Si etch reaction in which HF(aq) and H3O⁺(aq) cleave the Si-Si bond of the model cluster SiH(OH)2-SiH3, with 3 extra water molecules treated explicitly, 1 mol L⁻¹ preassembled etchant, via an associative pathway by PBE0-D3(BJ)/SMD//B3LYP-D4 (remark: this method missed its lab check) => ΔG of the reactant complex vs. separated reactants (25 °C) 11.3 kJ/mol, Gibbs activation energy ΔG‡ of TS1 measured from the separate reactants (2 H transfers with formation of the Si-F bond, 25 °C) 66.9 kJ/mol, free energy of intermediate 1 (adduct) at 25 °C with respect to the separated reactants 50.9 kJ/mol, ΔG_TS2 (Si-Si breaking, T = 25 °C, relative to the free reactants) 102.1 kJ/mol, second-intermediate free energy referenced to the free reactants (bond broken, entering group bonded to the centre, 25 °C) 77.7 kJ/mol, Gibbs free energy change from the separated reactants to the product complex at 25 °C -92.7 kJ/mol
Mo-doped Σ3 (111)[1-10] symmetric tilt grain boundary in bcc W, 1 solute atom per 0.70 nm² by RPBE (remark: the same calculation in r2SCAN missed its lab check) => segregation energy at the preferred site with respect to the substitutional position in bulk W (negative = exothermic) -0.11 eV
Pt (No. 225), (132) slab, off-cut from (111), not reconstructed by r2SCAN+rVV10 on rescaled PBEsol geometries (remark: not checked against measurements) => WF 5.49 eV [experimental value: Pt (fcc (A1), Fm-3m): work function = 5.3 eV (thermionic)]
an O vacancy near the interface of amorphous HfO2 on monolayer WS2, 1.6 Å into the amorphous HfO2 from interface 2, total charge +1, reaction: H in the O vacancy → the vacancy + H on a nearby anion by r2SCAN+rVV10 + harmonic transition-state theory (remark: one path at one site in one model; may include a change elsewhere in the stack; only H's modes are counted; no tunnelling; not checked against measurements) => hydrogen/deuterium rate ratio of the forward reaction at 125 °C 1.8, hydrogen/deuterium rate ratio of the forward reaction at 400 °C 1.5
aqueous conversion of [Ce(C2H6O7P2)(H2O)7]²⁺ (tricapped trigonal prismatic, singlet, ligand bound by 2 phosphoryl O, protonated at alcohol O and phosphoryl O ×2) to [Ce(C2H6O7P2)(H2O)6]²⁺ (square antiprismatic, singlet, ligand bound by 2 phosphoryl O, protonated at alcohol O and phosphoryl O ×2), balanced by liquid water; ligand, in any protonation state: 1-hydroxyethane-1,1-diphosphonate by LC-ωPBE-D3(BJ)/SMD//B3LYP-D4 with no outer waters (remark: not checked against measurements) => standard Gibbs free energy change at 25 °C -19.3 kJ/mol
amorphous multicomponent oxide with In, Ga and Zn cations in a mole ratio of 1:2:1, Zn atom (neighbours O at 2.03, 2.10, 2.11 and 2.13 Å; H at 1.61 Å; nearest metal Zn at 3.09 Å; 1.61 Å from the defect) at an O vacancy holding one H (charge -1; as H on metal; the missing O was bonded to 2 Ga and 1 Zn; nearest metals Ga at 1.4 Å, Ga at 2.1 Å, Zn at 2.6 Å, Ga at 2.9 Å and Ga at 3.1 Å) by LAK on r2SCAN geometries (remark: such values missed their lab check; a learned potential made the glass; it may ionize in a larger cell; metals trap two of the electrons, and in HSE06 such forms are almost never as stable as charge +1) => ⁶⁷Zn C_Q -26.1 MHz, quadrupolar asymmetry 0.72
a-Al2O3/1L-MoS2 heterostructure, added S atom (bonded to 3 Al at 2.23 to 2.38 Å; 1.0 Å into the amorphous Al2O3 from the interface) at S on O's site (charge 0; 1.0 Å into the amorphous Al2O3 from the interface) in a stack by r2SCAN ΔSCF on HSE06+D3(BJ) geometries (remark: atoms' shifts narrowly missed their lab check; one small model of the interface; includes this model's interface dipole) => chemical shift of the S 2p line relative to its mean in defect-free monolayer MoS2 -1.79 eV
4H-SiC (P63mc), Al on Si's site next to Sc on Si's site, 4H polytype, charge -1, spin 1/2, on the hexagonal site of Si and the quasi-cubic site of Si, about Cs symmetry, nucleus: Al with 4 C at 1.95 to 1.99 Å, part of the defect, 1.99 Å from the atom with the most spin by PBEsol on HSE06 geometries => ²⁷Al quadrupolar coupling constant 5.15 MHz, ∫(ρ↑ − ρ↓) dV over the atom's Voronoi cell 0.011 electrons
gas-phase ligand-exchange reaction VCl4 + AlI3 → VCl3I + AlClI2 by PW6B95-D3(BJ) on a saddle from the learned potential OrbMol-v2 (remark: not checked against measurements; DFT didn't confirm this saddle) => TS electronic energy relative to isolated reactants (doublet surface) -55.6 kJ/mol
polar o-Hf0.5Zr0.5O2 with 12.5% of the cations replaced by Gd and 3.12% of the O sites left vacant as compensation, epitaxially strained to the (001) plane of the polar phase at -2% biaxial strain, in its own lowest-energy orientation, single Hf14Zr14Gd4O62 SQS by r2SCAN+rVV10 (remark: not checked against measurements) => shortest axis of the pseudocubic unit cell 4.985 Å, length of the middle pseudocubic axis 5.162 Å, longest edge of the pseudocubic cell 5.308 Å
2H-MoSe2 (P63/mmc) with Br on 2.08% of the Se sites (6.7×10²⁰ cm⁻³), bulk layered crystal, periodic array of neutral dopants, at the undoped r2SCAN+rVV10 lattice, no spin-orbit coupling by r2SCAN on r2SCAN+rVV10 geometries (remark: not checked against measurements; the sampled k-points may miss some valleys) => Fermi energy above the conduction band edge for jellium doping of the pure host to the same electron density 0.133 eV
wurtzite AlN (P63mc), Pt on Al's site, charge +1, spin 1, about C3v symmetry, nucleus: N with 3 Al at 1.94 Å and 1 Pt at 2.03 Å, 2.03 Å from the atom with the most spin by DFT-HSE06 => Np↑ − Np↓ in the atom's PAW sphere 0.014 electrons